First-principles data

Q: What does PBEsol+DMFT at 600 K with a fixed double counting, paramagnetic give for RuCoBr₆ (C2, #5) (double counting: fixed, kelvin: 600)?
A: The calculated paramagnetic-phase band gap from dynamical mean-field theory is 0.0 eV, the DMFT long-time local moment along one axis in the paramagnetic state, maximum over sites is 2.4 μ_B and the largest instantaneous local magnetic moment along one axis from DMFT is 2.50 μ_B.

Task: estimate the r²SCAN+U result for TiFeO₃ (P1, #1) (remark: the magnetic order is undecided).
Answer: maximum on-site magnetic moment 3.38 μ_B, saturation magnetization 0.44 T and energy of the lowest non-ferromagnetic order relative to the ferromagnetic state -22.3 meV per magnetic atom
In the lab, TiFeO3 (R-3) shows an ordered moment of 4 μB (for Fe, approximate, neutron diffraction).

Task: estimate the r²SCAN+rVV10 result for RuBr₂F₂ (Cmmm, #65).
Answer: volume 19.5 A^3/atom

Q: What does DFT-PBE give for SnNiYH (Pnma, #62)?
A: The net magnetic moment μ is 0.00 μB/atom.

Q: What does DFT-PBEsol give for Rb2VRh3As4 (Cmme) (remark: the magnetic order is undecided)?
A: The net magnetic moment μ is 0.00 μB/atom.

Q: What does DFT-PBE give for SnMnAg₂Se₄ (I4̄2m, #121)?
A: The maximum on-site magnetic moment is 4.09 μ_B, the saturation magnetization is 0.00 T, the Fermi-level spin polarization magnitude is 0.0 % and the energy of the lowest non-ferromagnetic order relative to the ferromagnetic state is -11 meV per magnetic atom.

Q: What does DFT-PBE give for CoRuF6 (R-3)?
A: The volume is 13.6 A^3/atom.

Task: estimate the DFT (r2SCAN) result for MnRbF₄ (C2/c, #15).
Answer: crystallographic density Dx 3.93 g cm⁻³, ΔE vs. competing phases 11 meV/atom and crystal binding energy relative to isolated atoms 4.24 eV atom⁻¹